{"compound": "A15 Nb3Ge", "space_group": "Pm-3n", "system": "cadmium substitutional on niobium (Cd_Nb), 1 out of 24", "method": "r2SCAN", "unit-cell edge length a [angstrom]": 5.153, "doped-site bond distance d_avg, averaged over the 14 nearest neighbours [angstrom]": 3.052, "per-atom volume change ΔV/V0 [%]": 0.543}
{"compound": "SnGeTe3", "space_group": "Ima2", "system": "copper substitutional on tin (Cu_Sn), 1 out of 6", "method": "PBEsol", "unit-cell edge length a [angstrom]": 4.156, "unit-cell parameter b [angstrom]": 12.44, "lattice parameter c [angstrom]": 12.07, "doped-site bond distance d_avg, averaged over the 6 nearest neighbours [angstrom]": 2.809, "per-atom volume change ΔV/V0 [%]": 0.529}